Simulation summary

Calculations on L12 FeNi₃ [Pm3̄m] with PET-OMat-S (machine-learned potential) (remark: without LO-TO splitting) yield a top optical phonon of 278 cm⁻¹. Calculations on ScSbI6 [R3] with PET-MAD-S 1.6+D3(BJ) (machine-learned potential) (remark: without LO-TO splitting) yield a top optical phonon of 209 cm⁻¹. With SevenNet-l3i5 (machine-learned potential), we obtain for As₂CrMn [P3̄m1] (remark: without LO-TO splitting) a top optical phonon of 219 cm⁻¹. Calculations on CIn₂S [P3m1] (+2% (0001) biaxial strain, out-of-plane dimension fixed) with PBEsol (remark: without LO-TO splitting) yield a top optical phonon of 518 cm⁻¹.